Compound	Space group	Case	Functional	Remark	Result
TiAl3	I4/mmm	B migration by the interstitial mechanism, in the slowest direction, along [001]	r2SCAN+rVV10 + harmonic transition-state theory on rescaled r2SCAN geometries and vibrations	not checked against measurements	log10 of the diffusion coefficient in m²/s at 100 °C -32.6; log10 of the diffusion coefficient in m²/s at 400 °C -20.3; log10 of the diffusion coefficient in m²/s at 800 °C -14.7; effective activation energy of diffusivity, −kB d(ln D)/d(1/T), at 400 °C 2.03 eV; log₁₀[D₀/(m² s⁻¹)] at 400 °C -5.1
N1 Ta1	P-62m	hydrogen interstitial migration, no tunneling, in the slowest direction, within the (001) plane	r2SCAN+rVV10 + harmonic transition-state theory on rescaled r2SCAN geometries and vibrations	not checked against measurements	log10 of the diffusion coefficient in m²/s at 100 °C -49.0; log10 of the diffusion coefficient in m²/s at 400 °C -29.8; log10 of the diffusion coefficient in m²/s at 800 °C -20.9; effective activation energy of diffusivity, −kB d(ln D)/d(1/T), at 400 °C 3.19 eV; log₁₀[D₀/(m² s⁻¹)] at 400 °C -5.9
Rh	Fm-3m	nitrogen interstitial migration	PBEsol + harmonic transition-state theory on rescaled r2SCAN geometries and vibrations	the same calculation in r2SCAN missed its lab check on diffusivities	log10 of the diffusion coefficient in m²/s at 100 °C -25.6; log10 of the diffusion coefficient in m²/s at 400 °C -17.0; log10 of the diffusion coefficient in m²/s at 800 °C -13.0; effective activation energy of diffusivity, −kB d(ln D)/d(1/T), at 400 °C 1.42 eV; log₁₀[D₀/(m² s⁻¹)] at 400 °C -6.3
Al1 Sc1	Pm-3m	oxygen interstitial migration	r2SCAN + harmonic transition-state theory	not checked against measurements	log10 of the diffusion coefficient in m²/s at 100 °C -37.5; log10 of the diffusion coefficient in m²/s at 400 °C -23.6; log10 of the diffusion coefficient in m²/s at 800 °C -17.2; effective activation energy of diffusivity, −kB d(ln D)/d(1/T), at 400 °C 2.31 eV; log₁₀[D₀/(m² s⁻¹)] at 400 °C -6.3
Rh1 Si1	Pnma	boron interstitial migration, in the fastest direction, along [100]	r2SCAN + harmonic transition-state theory	not checked against measurements	log10 of the diffusion coefficient in m²/s at 100 °C -18.4; log10 of the diffusion coefficient in m²/s at 400 °C -13.0; log10 of the diffusion coefficient in m²/s at 800 °C -10.6; effective activation energy of diffusivity, −kB d(ln D)/d(1/T), at 400 °C 0.89 eV; log₁₀[D₀/(m² s⁻¹)] at 400 °C -6.4
Pt	Fm-3m	F migration by the interstitial mechanism	RPBE + harmonic transition-state theory on rescaled r2SCAN geometries and vibrations	not checked against measurements; run without spin, though r2SCAN would give the crystal moments; most of the impurity would be trapped at vacancies, so a measured diffusivity would be lower	log10 of the diffusion coefficient in m²/s at 100 °C -14.7; log10 of the diffusion coefficient in m²/s at 400 °C -10.9; log10 of the diffusion coefficient in m²/s at 800 °C -9.2; effective activation energy of diffusivity, −kB d(ln D)/d(1/T), at 400 °C 0.63 eV; log₁₀[D₀/(m² s⁻¹)] at 400 °C -6.3
Al3 Ru2	I4/mmm	fluorine interstitial migration, in the slowest direction, along [001]	PBEsol + harmonic transition-state theory on rescaled r2SCAN geometries and vibrations	not checked against measurements; the barrier differs much at the rougher settings that chose the path; most of the impurity would be trapped at vacancies, so a measured diffusivity would be lower	log10 of the diffusion coefficient in m²/s at 100 °C -35.5; log10 of the diffusion coefficient in m²/s at 400 °C -22.7; log10 of the diffusion coefficient in m²/s at 800 °C -16.8; effective activation energy of diffusivity, −kB d(ln D)/d(1/T), at 400 °C 2.13 eV; log₁₀[D₀/(m² s⁻¹)] at 400 °C -6.8
Hf1 N1	Fm-3m	hydrogen interstitial migration, no tunneling	RPBE + harmonic transition-state theory on rescaled r2SCAN geometries and vibrations	not checked against measurements	log10 of the diffusion coefficient in m²/s at 100 °C -24.0; log10 of the diffusion coefficient in m²/s at 400 °C -15.9; log10 of the diffusion coefficient in m²/s at 800 °C -12.2; effective activation energy of diffusivity, −kB d(ln D)/d(1/T), at 400 °C 1.35 eV; log₁₀[D₀/(m² s⁻¹)] at 400 °C -5.8
Mo	Im-3m	carbon interstitial migration	r2SCAN + harmonic transition-state theory	this method missed its lab check on diffusivities	log10 of the diffusion coefficient in m²/s at 100 °C -24.6; log10 of the diffusion coefficient in m²/s at 400 °C -16.6; log10 of the diffusion coefficient in m²/s at 800 °C -12.9; effective activation energy of diffusivity, −kB d(ln D)/d(1/T), at 400 °C 1.33 eV; log₁₀[D₀/(m² s⁻¹)] at 400 °C -6.6
Ru1 Si1	Pm-3m	hydrogen interstitial migration, no tunneling	PBEsol + harmonic transition-state theory on rescaled r2SCAN geometries and vibrations	not checked against measurements; rough, as the barrier is comparable to kT; most of the impurity would be trapped at vacancies, so a measured diffusivity would be lower	log10 of the diffusion coefficient in m²/s at 100 °C -8.4; log10 of the diffusion coefficient in m²/s at 400 °C -7.7; log10 of the diffusion coefficient in m²/s at 800 °C -7.3; effective activation energy of diffusivity, −kB d(ln D)/d(1/T), at 400 °C 0.12 eV; log₁₀[D₀/(m² s⁻¹)] at 400 °C -6.8
one additional O atom incorporated in an amorphous Ru50Ta50 matrix	-	mean over cells, no tunneling	r2SCAN + harmonic transition-state theory	not checked against measurements; for H in metallic glasses such barriers are mostly above the measured ones; a learned potential made the glass; may be off by several orders of magnitude	log₁₀ D (D in m²/s) at 25 °C -35.8; log₁₀ D (D in m²/s) at 100 °C -29.9; log₁₀ D (D in m²/s) at 400 °C -19.5
one additional C atom incorporated in an amorphous Ta2N matrix	-	mean over cells, no tunneling	RPBE + harmonic transition-state theory on rescaled r2SCAN geometries and vibrations	not checked against measurements; an unconverged hop may be higher; for H in metallic glasses such barriers are mostly above the measured ones; a learned potential made the glass; may be off by several orders of magnitude	log₁₀ D (D in m²/s) at 25 °C -47.4; log₁₀ D (D in m²/s) at 100 °C -39.2; log₁₀ D (D in m²/s) at 400 °C -24.7